Calculated properties

We ran rev-vdW-DF2 on an ordered monolayer of the amine C10H6F17N (R-NH2 → RNH2*, R = 1H,1H,2H,2H-perfluorodecyl) on bare (110) surface of NiAl (2-molecule cell, 3.46 molecules/nm²) (remark: this kind of calculation missed its lab check; such tilts were far too large) and found that its average chain tilt angle with respect to the surface normal is 33 degrees.
When an ordered monolayer of the thiol C18H38S (R-SH → RS* + H*, R = octadecyl, H* on a surface anion) on bare α-Al2O3(1-102) (2.74 molecules per nm², 2 per cell) is calculated with rev-vdW-DF2 (remark: this kind of calculation missed its lab check; such tilts were far too large), the average chain tilt angle with respect to the surface normal is 60.5 degrees.
We ran rev-vdW-DF2 on an ordered monolayer of the silanetriol C8H20O3Si (O-H* + R-Si(OH)3 → O-Si(OH)2R* + H2O, R = octyl) on hydroxylated rutile SnO2(110), with 4.7 terminal OH and 4.7 bridging OH per nm² (2-molecule cell, 3.11 molecules/nm²) (remark: this kind of calculation missed its lab check; sensitive to the slab's thickness; such tilts were far too large; the silanes aren't cross-linked) and found that its average chain tilt angle with respect to the surface normal is 55.5 degrees.
We ran rev-vdW-DF2 on an ordered monolayer of the thiol C18H38S (R-SH → RS* + H*, R = octadecyl, H* on a surface anion) on bare (100) surface of MgO (2-molecule cell, 4.55 molecules/nm²) (remark: this kind of calculation missed its lab check; such tilts were far too large; protons moved, so the layer isn't quite the equation's product) and found that its average chain tilt angle with respect to the surface normal is 40 degrees.